Calculated properties

| compound | space group | functional | result |
|---|---|---|---|
| lutetium pyrogermanate | C2/m, No. 12 | PBEsol | density 6.78 g/cm³ |
| In2CrAsTe3 | R3m, No. 160 | r²SCAN+rVV10 | exfoliation energy 26.4 meV/Å² |
| ZnMnN2 | P1, No. 1 | r²SCAN | formation energy -0.22 eV per atom |
| LuAsOBr | P-3m1, No. 164 | r²SCAN with spin-orbit coupling | spin splitting at the valence edge in r2SCAN 0.000 meV; Rashba coefficient of the valence edge in r2SCAN 0.00 eV Å; spin splitting at the conduction edge in r2SCAN 0.000 meV; Rashba coefficient of the conduction edge in r2SCAN 0.00 eV Å; valley splitting of the valence edge in r2SCAN 0.000 meV |